Formula & Space group & Method & Number of interstitial electrons per formula unit \\
\hline
Ba$_6$Rh$_2$Cu & C2/m & r²SCAN+rVV10 & 0.02 \\
YMg6Ag6 & Immm & r2SCAN & 0.04 \\